Computed values

crystal & symmetry & case & theory & volume [Å3/atom] \\
\hline
CNTi2 & P4/mmm & -1.6% uniaxial strain parallel to [100] & PET-MAD-S 1.6 (machine-learned potential) & 10 \\
strontium hafnium oxide & P4/mbm & (110) biaxial strain, ε = -1.5% & PET-OMAD-S (machine-learned potential) & 13 \\